DFT results

With r2SCAN+U, we obtain for orthorhombic perovskite TiNdO3 a modulus of rigidity (G) of 68.0 GPa, a modulus of elasticity of 181 GPa, a Poisson's ratio (μ) of 0.33, a volumetric mass density of 6.46 g/cm³, a bulk modulus B of 182 GPa and an elastic anisotropy (universal index) of 0.35.